HSE06, as a correction to r2SCAN run on BaLi2O2 (001) surface [P4/mbm, no. 127] (remark: the crystal distorts in a learned potential) finished: HSE06 ionisation potential (IP) for the lowest-energy facet = 3.13 eV, HSE06 electron affinity = -0.69 eV
r2SCAN run on Ca4Bi6O13 [Amm2] finished: depth of the hole polaron level = 1.22 eV, self-trapping energy E_ST of a hole = 0.39 eV
r2SCAN+rVV10 run on Ag3SF [C2/c, no. 15] finished: ρ = 7.52 g cm⁻³, cohesive energy per atom = 3.26 eV atom⁻¹
HSE06 run on Cs2Hf2Te5 [C2/m] finished: calculated electronic band gap = 0.58 eV